Simulation summary

Crystal & Case & Theory & Remark & Result \\
\hline
fluorinated wurtzite ZnO(0001), with 5.6 bridging F per nm² & etch step *ZnF2 + *O + HF(g) + H2O(g) → *ZnF2-F + *O-H + H2O(g), where F is shared with Zn and Zn (HF splitting its H-F bond over ZnF2 and O, with H2O as the proton's relay), periodic surface cell, 1.08 nm² in area & r2SCAN+rVV10 & not checked against measurements; other bonds change too; the polar slab has an unscreened field; the product isn't quite the equation's & ΔE (separated reactants → separated products) -0.89 eV; energy change from the separated reactants to the products as adsorbed, desorption not included -2.06 eV; product desorption energy 1.17 eV \\
reaction CH* → C* + H* on Si-terminated HfSi(210) (axes b < c < a) & - & optB88-vdW//rev-vdW-DF2 & not checked against measurements; the surface itself rearranges & ΔE$_{rxn}$ (species adsorbed separately) 0.75 eV \\